DFT results

formula; space group; functional; result
rhombohedral Rb₃EuF₆ (rubidium europium fluoride); R3̄m, no. 166; r2SCAN; "minimum Eu–F interatomic distance 2.22 Å; minimum Rb–F interatomic distance 2.74 Å"
La3CoWO6S3; P63/m; r2SCAN; "Co quadrupolar coupling magnitude 20.4 MHz; highest Co NQR frequency 4.37 MHz; EFG tensor eigenvalue Vzz for W -48.8 ×10²¹ V/m²; asymmetry parameter of the electric field gradient at W 0.00; EFG tensor eigenvalue Vzz for O 3.70 ×10²¹ V/m²; asymmetry parameter of the electric field gradient at O 0.92"